Computed values

| crystal | symmetry | method | result |
|---|---|---|---|
| TiTa | Imma | HSE06 | N(E) within ~0.2 eV of E$_F$ 1.339 states/eV per atom; Fermi velocity averaged over the Fermi surface 3.485 10⁵ m/s |
| ScIn$_2$AlN$_4$ | Pmm2 | HSE06 | calculated lowest direct bandgap 2.486 eV |